* Cs3KRb2O6 [Imm2]: RS-DDH calculated smallest valence-to-conduction band gap at the same k-point 4.554 eV